Calculated properties

[DFT-r2SCAN] Tl3BaInI6 in I4mm: magnetic moment = 0.00 μB/atom
[DFT-r2SCAN] NbNiB2 in Pnma: crystallographic density Dx = 7.52 g/cm³, signed distance to the hull of all other phases (positive above) = -45 meV atom⁻¹, cohesive energy (E_coh) = 6.54 eV atom⁻¹, DOS at EF = 0.23 per eV per atom
[r2SCAN+rVV10] β-Si3N4 in P63/m: computed EP at the smallest direct gap = 0.11 eV
[r2SCAN+rVV10] Y2C2Se in C2/m: crystallographic density Dx = 5.25 g/cm³, signed distance to the hull of all other phases (positive above) = -14 meV atom⁻¹, cohesive energy (E_coh) = 6.53 eV atom⁻¹, DOS at EF = 0.29 per eV per atom
[PBEsol with the coupling to phonons] petříčekite (CuSe2): Sommerfeld coefficient = 4.99 mJ/(mol K²)
[DFT-r2SCAN] CaMgIn6 in P4/mmm: flat-surface absorptance averaged over the solar spectrum = 15 %, localized surface plasmon resonance quality factor −ε1/ε2 at 633 nm = 1.96, reflectance at 633 nm = 86 %, daylight transmittance at a film thickness of 10 nm = 19 %, reflectance contrast between polarisations at 633 nm = 1 points
[DFT-r2SCAN] LiTbW2O8 in P1: shear modulus G = 23.8 GPa, Young's modulus (Y) = 64.5 GPa
[linear response in PBEsol] Ti2Hg2C in P-3m1: EPC constant λ = 0.24
[r2SCAN+rVV10] Pr2PtSi3 in P6/mmm: cell volume per atom = 21.2 Å³/atom
[r2SCAN+rVV10] NdOs2Ir2B4 in P-4 (remark: 4f moments left out): magnetic moment = 0.00 μB/atom
[r2SCAN+rVV10] Cs2SnF4 in Cmcm: E_form = -2.79 eV atom⁻¹
[DFT-r2SCAN] SrThO3 in R3c: cell volume per atom = 17.4 Å³/atom
[r2SCAN+rVV10, an upper bound] CdSnF4 in Pc: E_nonpolar − E_polar = -2.5 meV atom⁻¹, energy barrier for polarization reversal = 38.2 meV atom⁻¹
[r2SCAN+rVV10] KH4ClF4 in I-42m: crystallographic density Dx = 1.58 g/cm³, signed distance to the hull of all other phases (positive above) = 49 meV atom⁻¹, cohesive energy (E_coh) = 3.28 eV atom⁻¹
[an independent-particle absorption spectrum (r2SCAN, shifted to HSE06's gap)] RbKWO4 in C2/m, gap: HSE06, wavelength: 589, thickness: 500: computed offset of the absorption edge above Eg = 0.48 eV, refractive index at a wavelength of 589 nm = 1.73, birefringence at a wavelength of 589 nm = 0.015
[Boltzmann equation in r2SCAN] Na4Al3Si3O12Cl in P-43n: coherence fraction κC/(κP + κC) at 300 K from r2SCAN BTE calculations = 13 %, r2SCAN direction-averaged lattice thermal conductivity κL at 300 K = 4.64 W/(m K), lattice thermal conductivity anisotropy ratio κ_max/κ_min at 300 K (BTE, r2SCAN) = 1.00, minimum over directions of the lattice thermal conductivity κl at 300 K from r2SCAN Boltzmann transport = 4.64 W/(m K), average phonon linewidth-to-frequency ratio at 300 K from the Boltzmann transport equation with r2SCAN = 2.4 %; vs experiment: thermal conductivity = 2.51 W/(m K) (sodalite, 298 K)
[DFT-r2SCAN] CsKCl2F2 in P4/mmm: magnetic moment = 0.00 μB/atom
[DFT-r2SCAN] RbBaBiBr2 in P4/nmm: energy width ΔE of the transparent range above the lowest plasmon resonance = 0.18 eV, width of the photon-energy range with indefinite permittivity = 1.82 eV, chroma in the L*a*b* color space = 47, lightness in CIE L*a*b* colour space = 54, a* (+ red, − green) = 43, b* = 19
[r2SCAN+rVV10] Rb3P4F3 in P2/m: magnetic moment = 0.00 μB/atom
[r2SCAN, averaged at 300 K] Sr2SnGeO6 in I4/m: mean hole effective mass mh* = 1.71 m_e
[r2SCAN+rVV10, harmonic] KIrTe2 in P-3m1, element: Te: RMS displacement of Te along one axis at 298 K (r2SCAN+rVV10) = 0.083 angstrom
[r2SCAN, averaged at 300 K] Hg2O in C2/c: mean hole effective mass mh* = 0.54 m_e
[DFT-r2SCAN] Y2TeSe3 in Imm2: cell volume per atom = 26.4 Å³/atom
[DFT-r2SCAN] CaZn2Al2 in I4/mmm: lowest Drude plasma frequency in any crystal direction = 5.99 eV, intraband plasma frequency maximised over crystal directions = 6.51 eV, rms group velocity of electrons at the Fermi energy = 9.40 10⁵ m/s, resistivity × mean free path (ρλ) = 11.8 10⁻¹⁶ Ω m², best-axis resistivity scaling figure of merit ρ0 × λ = 11.4 10⁻¹⁶ Ω m², resistivity–mean free path product along the least favorable axis = 12.7 10⁻¹⁶ Ω m²